1. Ti6FeNi (space group I4/mmm): r2SCAN bulk modulus B 127 GPa